Simulation summary

low quartz (SiO2), Ga_Si–C_O complex, charge -1, spin 1, about C1 symmetry, nucleus: Ga with 3 O at 1.81 to 1.82 Å and 1 C at 1.89 Å, part of the defect, 1.89 Å from the atom with the most spin by PBEsol on HSE06 geometries (remark: the isotropic part lacks core polarization) -> isotropic hyperfine parameter a(⁶⁹Ga) -83.4 MHz, axial hyperfine coupling constant b of ⁶⁹Ga (with A∥ = a + 2b) -4.38 MHz
amorphous HfO2 with 6.7 OH per nm², H2O adsorbed on a full inhibitor layer of trichloro(propyl)silane (bound by Si(nPr)Cl3 + H* → SiC3H7Cl2* + HCl; 2.5 per nm²), 1.19 nm² cell by transition-state theory on r2SCAN+rVV10 (remark: this method missed its lab check on layers' densities and losses; one patch of a glass that a learned potential made) -> Arrhenius parameter Ea of molecular desorption at 250 °C 0.71 eV, log10 of the pre-exponential for desorption of the adsorbed molecule without reaction, in s⁻¹, at 250 °C 15.9, log10 k_des (k_des in s⁻¹) for desorption of the intact molecule at 150 °C 7.4, log10 k_des (k_des in s⁻¹) for desorption of the intact molecule at 250 °C 9.1, log10 k_des (k_des in s⁻¹) for desorption of the intact molecule at 350 °C 10.2, log10 k_des (k_des in s⁻¹) for desorption of the intact molecule at 450 °C 10.9
hydroxyl-covered wurtzite ZnO(0001) (bridging OH coverage 5.6 nm⁻²), inhibitor layer of aniline (bound by aniline + OH* → C6H6N* + H2O), 1.44 nm² of surface per supercell by rev-vdW-DF2//r2SCAN+rVV10 (remark: r2SCAN+rVV10 missed its lab check on layers' densities and losses) -> incremental reaction energy per molecule from 0 to 0.7 molecules per nm² -0.02 eV, incremental reaction energy per molecule from 0.7 to 1.4 molecules per nm² -0.03 eV, incremental reaction energy per molecule from 1.4 to 2.1 molecules per nm² -0.11 eV, incremental reaction energy per molecule from 2.1 to 2.8 molecules per nm² -0.26 eV, incremental reaction energy per molecule from 2.8 to 3.5 molecules per nm² 0.36 eV, incremental reaction energy per molecule from 3.5 to 4.2 molecules per nm² 0.25 eV
otherwise clean Si(001)-2×1, reaction SiH2* → Si* + H2(g) (elimination from an adsorbed fragment; the group's H leaves with one of its own H atoms) bridging neighbouring atoms of two dimers in one row (Si and Si), 2.36 nm² cell by transition-state theory on r2SCAN+rVV10 (remark: not checked against measurements; the reference surface relaxed to a lower form) -> log k (base 10, s⁻¹), 400 °C -0.5, log k (base 10, s⁻¹), 600 °C 2.8, log k (base 10, s⁻¹), 800 °C 4.8, log k (base 10, s⁻¹), 1000 °C 6.3
MoOCl4 adsorbate on a Mo/Si-terminated (110) slab of tetragonal MoSi2 by RPBE//rev-vdW-DF2 (remark: the same calculation in rev-vdW-DF2 missed its lab check on binding energies) -> free energy of adsorption with harmonic vibrational contributions at 200 °C and 10 Pa -1.65 eV, free energy of adsorption with harmonic vibrational contributions at 300 °C and 10 Pa -1.37 eV, free energy of adsorption with harmonic vibrational contributions at 400 °C and 10 Pa -1.09 eV
HfZrO4 (Pc), C on O's site next to a vacancy of O, polar orthorhombic phase, Hf and Zr in alternate (001) planes, charge +1, spin 1/2, on the O site with 2 Hf and 2 Zr at a mean 2.19 Å and the O site with 2 Hf and 2 Zr at a mean 2.19 Å, about C1 symmetry, nucleus: Zr with 6 O at 2.06 to 2.28 Å and 1 C at 2.32 Å, 2.32 Å from the atom with the most spin by HSE (remark: this charge is never the stable one) -> f-orbital spin population in the atom's PAW sphere 0.001 electrons
low-density a-InGaZnO4 model with ρ = 5.24 g·cm⁻³, Ga atom (bonded to 4 O; 3.77 Å from the defect) at an O vacancy (charge +2; the missing O was bonded to 2 Ga and 1 Zn; nearest metals Ga at 1.8 Å, Ga at 2.0 Å, Zn at 2.3 Å, Zn at 3.0 Å and Zn at 3.7 Å) by r²SCAN (remark: not checked against measurements; a learned potential made the glass; includes a lasting rearrangement of the glass; without the cell's charged background, about 0.2 eV higher per unit of positive charge; with the core hole its sign may differ) -> Ga 1s XPS binding energy shift (initial-state approximation) referenced to the mean of all Ga sites in the defect-free film 0.31 eV, initial-state Ga 1s core-level binding energy shift relative to the same atom in the defect-free structure 0.38 eV
BN (F-43m), (110) antiphase domain boundary with a lateral shift, rigidly shifted along the boundary plane from the ideal structure, periodicity 30 Å by r²SCAN (remark: not checked against measurements) -> theoretical band-gap shrinkage 0.091 eV, ΔEv relative to the perfect crystal 0.019 eV, conduction band offset relative to the perfect crystal (positive upward) -0.073 eV
bare molybdenum(110), reaction InMe3 → InCH3* + CH3* + CH3* (in which further bonds part too; InMe3 = trimethylindium), 1.12 nm² of surface per supercell by RPBE//r2SCAN+rVV10 (remark: not checked against measurements; other bonds change too) -> reaction energy to the adsorbed products, relative to the separated reactants -2.52 eV
Cl-terminated Si(001)-(2×1), reaction SiH4(g) + Cl* → SiH3* + HCl(g) (exchange with a surface group; the two bonds swap partners) at a surface Ge atom next to Si, slab model with a 2.36 nm² lateral cell by r2SCAN+rVV10 (remark: other bonds change too; the saddle covers only a later part of the step) -> TS distance between the Si and Ge atoms that become bonded 2.70 angstrom, TS distance between the H and Cl atoms that become bonded 1.90 angstrom, transition-state interatomic distance of the Si–H bond broken in the reaction 1.68 angstrom, transition-state interatomic distance of the Ge–Cl bond broken in the reaction 3.31 angstrom, minimum possible magnitude of the imaginary frequency at the saddle point 452 1/cm
fluorine-on-oxygen substitutional defect in amorphous indium-gallium-zinc oxide (In:Ga:Zn molar ratio of 3:1:2), O site originally coordinated by two Zn (1.96, 2.05 Å) and two In (2.11, 2.31 Å), Fermi level at the CBM, relative to ½F2 and ½O2 by HISS (remark: a learned potential made the glass; not checked against measurements; one site in one model) -> E^f (q = +1) -1.07 eV, E^f (q = -1) 0.31 eV
HCHO* on Al/Ir-terminated IrAl(110) by r2SCAN+rVV10//rev-vdW-DF2 (remark: the same calculation in rev-vdW-DF2 missed its lab check) -> Ead (negative = bound) -1.59 eV, formation energy relative to CH4(g), H2O(g) and H2(g) 1.03 eV
elementary step Mo(NH2)Cl* → Mo(HCl)(NH)* on β-Mo2N(001) with Mo/N termination by harmonic transition-state theory on RPBE//rev-vdW-DF2 (remark: the program warned about an electronic state) -> decadic logarithm of the forward rate coefficient in s⁻¹ at 200 °C -13.1, decadic logarithm of the forward rate coefficient in s⁻¹ at 300 °C -8.3, decadic logarithm of the forward rate coefficient in s⁻¹ at 400 °C -4.9
reaction Ru(PhEt)(chd)* → Ru(cyclo[C(CHCH3)CHCHCHCHCH])(chd)* + H* on Ru(0001) precovered with 7.5 O per nm², 1.59 nm² cell, PhEt: ethylbenzene, chd: 1,3-cyclohexadiene by harmonic transition-state theory on rev-vdW-DF2 (remark: this method missed its lab check on clean surfaces' barriers; any barrier to entering the layer is left out; may be too fast, as any rise to the separated fragments isn't counted) -> log10 γ (reaction probability per gas-phase collision with the surface, no blocking by the layer, 300 °C) 0.0
amorphous Al2O3 film surface with an areal OH density of 7.2/nm², reaction O-H* + Mo(NtBu)2(NMe2)2 → O-Mo(NtBu)2(NMe2)* + HNMe2 (Mo(NtBu)2(NMe2)2 = bis(tert-butylimido)bis(dimethylamido)molybdenum) at a full inhibitor layer of acetylacetone (enol) (bound by Hacac + OH* → C5H7O2* + H2O; 3.6 per nm²), 1.11 nm² of surface per supercell by HSE06-D3(BJ)//r2SCAN+rVV10 (remark: not checked against measurements; a surface atom is drawn up, over an unknown barrier; an unconfirmed saddle; crowded by its periodic images; one patch of a glass that a learned potential made; the slab has a lower form) -> activation energy from the adsorbed state 1.91 eV
gadolinium-doped Hf0.5Zr0.5O2, antipolar orthorhombic phase (Pbca), 6.25% of cation sites doped, 1.56% of oxygen sites vacant as compensation, in-plane lattice fixed to the polar phase's (001) plane at -2% biaxial strain, most stable orientation of this phase, one Hf15Zr15Gd2O63 special quasirandom structure by LDA (remark: not checked against measurements) -> ΔE vs. polar Pca21 film -42.1 meV per formula unit